Simulation summary

| formula | space group | case | theory | remark | result |
|---|---|---|---|---|---|
| gallium phosphide | - | gallium vacancy (VGa), M_tot = 2 μ_B at q = -1, M_tot = 1 μ_B at q = -2 | HISS | - | ΔQ in the one-dimensional configuration coordinate diagram (-1/-2) 2.96 amu^½ Å; maximum ionic displacement between the -1 and -2 charge states 0.29 Å |
| β-Ga2O3 | C2/m | N on O's site next to a vacancy of O, on the O site with 4 Ga neighbours at a mean 2.01 Å and the O site with 3 Ga neighbours at a mean 1.87 Å, net spin 1 μB at charge +2 and 0 μB at charge +1, in a metastable form at charge +1 | HISS | - | ΔQ in the one-dimensional configuration coordinate diagram (+2/+1) 2.29 amu^½ Å; maximum ionic displacement between the +2 and +1 charge states 0.19 Å |
| magnesium oxide | - | zinc-on-magnesium substitution (ZnMg), M_tot = 1 μ_B at q = +1, M_tot = 0 μ_B at q = 0 | r2SCAN | one charge would lose its carrier to a band | ΔQ in the one-dimensional configuration coordinate diagram (+1/0) 0.56 amu^½ Å; maximum ionic displacement between the +1 and 0 charge states 0.06 Å |
| β-Si3N4 | P63/m | Tc on Si's site, net spin 1 μB at charge -2 and 0 μB at charge -3, in a metastable form at charge -2 | r2SCAN | one charge is never the lowest (negative U) | ΔQ in the one-dimensional configuration coordinate diagram (-2/-3) 1.89 amu^½ Å; maximum ionic displacement between the -2 and -3 charge states 0.15 Å |